DFT results

Task: estimate the r2SCAN meta-GGA result for an O vacancy in amorphous In-Zn oxide (In:Zn = 2:1) (168-atom sample no. 8, Fermi level at the conduction band minimum, against ½O2) (remark: a learned potential made the glass; not checked against measurements; corrected for the glass's own relaxation).
Answer: combined formation (lowest) and long-range migration energy, E_f + Eb, in the +2 charge state 2.49 eV

Task: estimate the transition-state theory with Eckart tunneling on r2SCAN-D4//ωB97X-D3(BJ) result for the gas-phase silylation SiH2Cl2 + Si2H6 → SiH3SiH2Cl + SiH3Cl (remark: not checked against measurements).
Answer: log10 k_HPL at 100 °C (k in cm³/molecule/s) -45.0, log10 k_HPL at 200 °C (k in cm³/molecule/s) -38.5, log10 k_HPL at 300 °C (k in cm³/molecule/s) -34.3 and log10 k_HPL at 400 °C (k in cm³/molecule/s) -31.2

Task: estimate the r2SCAN meta-GGA result for a free-standing [110] NW (diameter 0.55 nm) of gold [Fm-3m, cubic] (temperature 300 K, axial current flow, 4 atoms in the 1D unit cell) (remark: not checked against measurements).
Answer: Sharvin conductance at a Fermi-level offset of -0.2 eV 2.96 G₀, Sharvin conductance at a Fermi-level offset of -0.1 eV 3.00 G₀, Sharvin conductance at a Fermi-level offset of +0.1 eV 3.00 G₀ and Sharvin conductance at a Fermi-level offset of +0.2 eV 3.02 G₀

Q: What does scalar-relativistic r2SCAN give for the S–Ir pair (neutral atoms, isolated) (lowest state identified, spin-unrestricted SCF)?
A: The ⟨S**2⟩ at r = 0.7 Å is 0.76, the ⟨S**2⟩ at r = 0.8 Å is 0.75, the ⟨S**2⟩ at r = 0.9 Å is 3.76, the ⟨S**2⟩ at r = 1 Å is 3.76, the ⟨S**2⟩ at r = 1.1 Å is 3.76 and the ⟨S**2⟩ at r = 1.2 Å is 0.76.

Q: What does RPBE//rev-vdW-DF2 give for formation of TiF* and HF* from TiF2* and H* on Al-terminated γ-TiAl(110) (remark: may include the slab's own magnetism; the saddle is only one stage's, and another may be higher; DFT didn't follow the whole path)?
A: The activation barrier with respect to the separately adsorbed reactants is 2.34 eV.

Q: What does r2SCAN+rVV10//rev-vdW-DF2 give for Ti(NH)I3* → Ti(NH)I2* + I* on N/Ti-terminated TiN(100) (remark: the same calculation in rev-vdW-DF2 missed its lab check)?
A: The activation energy from the adsorbed reactant is 0.47 eV.

Task: estimate the r2SCAN+rVV10//rev-vdW-DF2 result for the splitting of adsorbed MoOI4 into adsorbed MoI4 and one oxygen adatom on the silicon-terminated (10-11) plane of hexagonal MoSi2 (remark: this method puts whole depositions too far uphill; the surface itself rearranges).
Answer: reaction energy at infinite separation of the adsorbed species -0.81 eV

Q: What does LAK on r2SCAN geometries give for an In atom (bonded to 6 O at 2.13 to 2.22 Å) in amorphous In-Ga-Zn-O (In:Ga:Zn = 4:1:1) (melt-quench model no. 2, without defects) (remark: such values missed their lab check, which had only other elements; a learned potential made the glass)?
A: The ¹¹⁵In quadrupole coupling C_Q (eQV_zz/h) is 116 MHz.

Task: estimate the r2SCAN+rVV10 result for TiF4 adsorbed on Ir(111), with a quarter layer of O in fcc hollows (2×2) (coverage 0.98 per nm², intact) (remark: partly dissociated, with a bond stretched by over 18%; a bond of the surface opens).
Answer: net QTAIM charge of the adsorbate -0.22 e and work function change upon adsorption 0.92 eV

Task: estimate the binary-encounter-Bethe (BEB) theory on Hartree-Fock orbitals with an ωB97M-V threshold result for gaseous SiH3(CH2Ph) (name: (benzyl)silane) (remark: not checked against measurements).
Answer: σ_max (total electron-impact ionization) 19.1 Å² and energy of the electron-impact ionisation cross-section maximum 71 eV

Q: What does PBEsol + Boltzmann transport with a constant mean free path give for FeSi-type PdAl (geometry optimized at the r²SCAN level) (remark: the same calculation in r2SCAN missed its lab check)?
A: The normal Hall coefficient at 295 K (low field, negative for n-type conduction) is 7.51 ×10⁻¹⁰ m³/C.

Task: estimate the rev-vdW-DF2 result for the reaction MoONCl3* → MoONCl2* + Cl* on Mo/N-terminated β-Mo2N(001) (remark: this method missed its lab check).
Answer: activation energy from the adsorbed reactant 0.28 eV